Calculated properties

Pd substituting for Mo (site 1 of 2) in delta-MoN [P63mc] (1 in 16) was studied in r²SCAN, where its D(E) averaged from about 0.4 eV below to about 0.4 eV above EF equals 0.379 states/eV per atom.
Bi on the Se site (Bi_{Se}) (site 2 of 3) in PdSe6Ta2 [C2/m] (on 1 of 18 sublattice sites) was studied in HSE06+D3(BJ), where its D(E) averaged from about 0.4 eV below to about 0.4 eV above EF equals 0.207 states/eV per atom.
Within r²SCAN, H2Pu [Fm-3m] (remark: not the ground state) is found to have a D(E) averaged from about 0.4 eV below to about 0.4 eV above EF of 1.040 states/eV per atom, an electron spin polarization in an energy window around EF of 80.04 % and a highest spin magnetic moment among all atomic sites of 5.295 μB.
Within mTASK, Zn on the Cu site (Zn_{Cu}) in BaCu2MgSi2 [P-3m1] (5.56% Zn-doped) is found to have a D(E) averaged from about 0.4 eV below to about 0.4 eV above EF of 0.377 states/eV per atom.
Within MS-B86bl, BNi6Si2 [P31m] is found to have a D(E) averaged from about 0.4 eV below to about 0.4 eV above EF of 0.473 states/eV per atom.
Neutral H at an interstitial site (H_{i}) in NbPt2Ru [P4/mmm] (simulation box of 32 atoms) was studied in PBEsol, where its D(E) averaged from about 0.4 eV below to about 0.4 eV above EF equals 0.568 states/eV per atom.
Zr on the Y site (Zr_{Y}) in AgCRuY2 [P4/mmm] (on 1 of 12 sublattice sites) was studied in r2SCAN+SOC, where its D(E) averaged from about 0.4 eV below to about 0.4 eV above EF equals 0.422 states/eV per atom.
Within r2SCAN+D3(BJ), Mg5Rh6Sn [Cmmm] is found to have a D(E) averaged from about 0.4 eV below to about 0.4 eV above EF of 0.420 states/eV per atom.
A neutral B interstitial in Mg2YAg [Cmcm] (32-atom cell) was studied in r2SCAN+SOC, where its D(E) averaged from about 0.4 eV below to about 0.4 eV above EF equals 0.563 states/eV per atom.
A neutral Nb vacancy (site 2 of 5) in TaNb5As3P3 [Imm2] (48-atom cell) was studied in r²SCAN, where its D(E) averaged from about 0.4 eV below to about 0.4 eV above EF equals 0.352 states/eV per atom.
Within vdW-DF2, a neutral Sr vacancy (V_{Sr}) in GaSrZn3 [I4mm] (simulation box of 25 atoms) is found to have a D(E) averaged from about 0.4 eV below to about 0.4 eV above EF of 0.445 states/eV per atom.
AlIn2Sc3 [P4/mmm] was studied in HSE06, where its D(E) averaged from about 0.4 eV below to about 0.4 eV above EF equals 0.587 states/eV per atom.
A neutral Ru vacancy (V_{Ru}) (next to 4 Rh and 8 Ru) in PtRhRu2 [P4mm] (simulation box of 32 atoms) was studied in r²SCAN, where its D(E) averaged from about 0.4 eV below to about 0.4 eV above EF equals 1.135 states/eV per atom.
Within HSE06, MnFe5GeGa [Amm2] is found to have a D(E) averaged from about 0.4 eV below to about 0.4 eV above EF of 0.329 states/eV per atom, an electron spin polarization in an energy window around EF of -19.52 % and a highest spin magnetic moment among all atomic sites of 3.990 μB.
A neutral Sc vacancy (V_{Sc}) (next to 3 Pd, 4 Pt and 1 Rh) in PdPt2RhSc4 [R-3m] (simulation box of 32 atoms) was studied in HSEsol, where its D(E) averaged from about 0.4 eV below to about 0.4 eV above EF equals 0.462 states/eV per atom.
A neutral native Al interstitial (Al_{i}) in Al3Ge2NiSr3 [P31m] (simulation box of 27 atoms) was studied in mBEEF, where its D(E) averaged from about 0.4 eV below to about 0.4 eV above EF equals 0.273 states/eV per atom.
Ta on the Zr site (Ta_{Zr}) (8-fold site) in MnRh3Zr4 [P4/mmm] (on 1 of 16 sublattice sites) was studied in BEEF-vdW, where its D(E) averaged from about 0.4 eV below to about 0.4 eV above EF equals 0.834 states/eV per atom.
Se on the S site (Se_{S}) (4-fold site) in Ni2S6Ta9 [P-62m] (16.7% Se-doped) was studied in r²SCAN, where its D(E) averaged from about 0.4 eV below to about 0.4 eV above EF equals 0.451 states/eV per atom.
Ti2ZnN [P63/mmc] was studied in LDA, where its D(E) averaged from about 0.4 eV below to about 0.4 eV above EF equals 0.565 states/eV per atom.
A neutral Nb-on-W antisite (Nb_{W}) in C6Nb2Si3W [P3m1] (simulation box of 48 atoms) was studied in optB88-vdW, where its D(E) averaged from about 0.4 eV below to about 0.4 eV above EF equals 0.269 states/eV per atom.
Within r²SCAN, Nb on the vanadium site (Nb_{V}) in SbSiV [P4/nmm] (on 1 of 8 sublattice sites) is found to have a D(E) averaged from about 0.4 eV below to about 0.4 eV above EF of 0.244 states/eV per atom.
Within r²SCAN, a neutral Zn vacancy (site 3 of 3) in HfFe6Zn6 [C2/m] (26-atom cell) is found to have a D(E) averaged from about 0.4 eV below to about 0.4 eV above EF of 0.610 states/eV per atom, an electron spin polarization in an energy window around EF of -34.03 %, a net spin magnetic moment per cell of 27.27 μB and a highest spin magnetic moment among all atomic sites of 2.737 μB.
Within LDA, AsGa3InN3 [Cm] is found to have a D(E) averaged from about 0.4 eV below to about 0.4 eV above EF of 0.067 states/eV per atom.
Cd on the Au site (Cd_{Au}) in L12-ordered Au3Cu (on 1 of 24 sublattice sites) was studied in HSE06, where its D(E) averaged from about 0.4 eV below to about 0.4 eV above EF equals 0.249 states/eV per atom.
Within r²SCAN, Hg substituting for Ag in Ca5Ag2Cd [Fmmm] (1 in 8) is found to have a D(E) averaged from about 0.4 eV below to about 0.4 eV above EF of 0.675 states/eV per atom.
Neutral Xe at an interstitial site (Xe_{i}) in S3Sr2Y [P-3m1] (simulation box of 24 atoms) was studied in HSE06, where its D(E) averaged from about 0.4 eV below to about 0.4 eV above EF equals 0.209 states/eV per atom.
Within r²SCAN, Pb substituting for Al in Ti2IrPtCu2Al2 [P-4m2] (1 in 8) is found to have a D(E) averaged from about 0.4 eV below to about 0.4 eV above EF of 0.462 states/eV per atom.
Vanadium on the Ti site (next to 8 Ir and 4 Ti) in Ir6MnTi5 [P2/m] (on 1 of 10 sublattice sites) was studied in r2SCAN+rVV10 (remark: not the ground state), where its D(E) averaged from about 0.4 eV below to about 0.4 eV above EF equals 0.528 states/eV per atom, its electron spin polarization in an energy window around EF equals -0.34 %, its net spin magnetic moment per cell equals 10.32 μB and its highest spin magnetic moment among all atomic sites equals 3.972 μB.
A neutral Au vacancy (V_{Au}) (next to 4 Au and 4 Sn) in Au9Ca3Sn2 [C2/m] (simulation box of 28 atoms) was studied in SG4, where its D(E) averaged from about 0.4 eV below to about 0.4 eV above EF equals 0.386 states/eV per atom.
Within PBEsol, Pd on the Pt site (Pd_{Pt}) (site 1 of 7) in Al5Pt11 [P2/m] (on 1 of 22 sublattice sites) is found to have a D(E) averaged from about 0.4 eV below to about 0.4 eV above EF of 0.357 states/eV per atom.
Within r2SCAN+rVV10, GaRu4Ta2Zr [C2/m] is found to have a D(E) averaged from about 0.4 eV below to about 0.4 eV above EF of 0.579 states/eV per atom.
AlMo2W [Fm-3m] was studied in TPSS, where its D(E) averaged from about 0.4 eV below to about 0.4 eV above EF equals 0.848 states/eV per atom.